Computed values

RPA@PBEsol gives MnRuNiAl (F-43m) (remark: doubtful: it includes the strain energy of another functional's geometry) a heat of formation of -0.4 eV atom⁻¹.

r2SCAN+rVV10 gives MoSnPtS6 (Cm, No. 8) a heat of formation of -0.5 eV atom⁻¹.

r2SCAN-L predicts that delta-Pd2Al3 (P-3m1, No. 164) has a heat of formation of -0.7 eV atom⁻¹.

PET-OMat-S (machine-learned potential) gives Hg7S2Se2Te3 (R3m, No. 160) a heat of formation of -0.1 eV atom⁻¹.